{"compound": "orthorhombic Zr4Ti4Zn4GaSi3", "space_group": "I222", "method": "GGA-PBEsol", "energy of formation [eV per atom]": -0.5}
{"compound": "monoclinic Y2PdGa", "space_group": "P2_1/m", "system": "Cu dopant on a Pd site (Cu(Pd)), 1 of 8 replaced", "method": "HSE", "remark": "doubtful: the k-mesh, or the interpolation on it, may be too coarse", "density of states within about 0.4 eV of the Fermi level [states/eV per atom]": 0.440}